Formula & Theory & Shortest distance to an Mo atom at the transition state of the lowest-barrier hop [Å] & Δz from the clean surface's topmost atom, at the saddle point of the hop with the lowest activation energy [Å] & Bader charge in the transition state (TS) of the easiest hop [e] & abs(ms) of the adatom from Hirshfeld partitioning, saddle point of the lowest-barrier hop [μ_B] \\
\hline
Ag/Mo(110) (single adatom, 3% biaxial compression) & r2SCAN+rVV10 & 2.70 & 2.32 & -0.18 & 0.00 \\